Simulation summary

With r2SCAN on HSE06 geometries, we obtain for Si on Ga's site next to a vacancy of In in InGaZnO4 [P2/m] (Ga and Zn ordered in rows, charge -1, spin 1/2, on the In site with 6 O at a mean 2.19 Å, about C1 symmetry, nucleus: Ga with 5 O at 1.87 to 2.15 Å, 4.79 Å from the atom with the most spin) a ∫(ρ↑ − ρ↓) dV over the atom's Voronoi cell of 0.000 electrons.